gas-phase abstraction reaction of Cl atoms with IrH(CO)4 to give Ir(CO)4 and HCl by ωB97X-D3(BJ) => first product's Hirshfeld charge on iridium -0.04 e, length of the new chlorine–hydrogen bond in the second reaction product 1.28 Å, Cl–H Mayer bond order in the second product (new bond) 0.99, Hirshfeld (stockholder) charge on the second product's Cl atom -0.13 e